First-principles data

## melt-quenched amorphous InGaZnO4 (quench rate 3 K/ps), Ga atom (bonded to 4 O; 3.96 Å from the defect) at interstitial H (charge +1; as a hydroxyl; nearest metals Ga at 2.4 Å, Zn at 2.5 Å, In at 2.6 Å, In at 3.1 Å and Zn at 3.1 Å)
LAK on r²SCAN geometries results
remark: such values missed their lab check; a learned potential made the glass
⁷¹Ga quadrupolar coupling constant C_Q: 19.9 MHz

## a-GaZnO (Ga:Zn = 5:1), Ga atom (bonded to 5 O; 3.36 Å from the defect) at an O vacancy holding one H (charge -1; as H on metal; the missing O was bonded to 3 Ga; nearest metals Ga at 1.6 Å, Ga at 2.1 Å, Ga at 2.2 Å, Zn at 3.2 Å and Ga at 3.6 Å)
HSE06 on r²SCAN geometries results
remark: such values missed their lab check; a learned potential made the glass; metals trap two of the electrons
⁷¹Ga quadrupolar coupling constant C_Q: 11.5 MHz

## a-GaZnO (Ga:Zn = 1:1), Ga atom (bonded to 4 O at 1.81 to 1.90 Å) (the lower in coupling of 2 such), defect-free, quenched sample 4
LAK on r²SCAN geometries results
remark: such values missed their lab check; a learned potential made the glass
⁷¹Ga quadrupolar coupling constant C_Q: 15.2 MHz

## a-InGaO (In:Ga = 3:1), Ga atom (bonded to 4 O at 1.81 to 1.91 Å), defect-free, quenched sample 6
r²SCAN with semicore states results
remark: such values missed their lab check; a learned potential made the glass
⁷¹Ga quadrupolar coupling constant C_Q: -26.9 MHz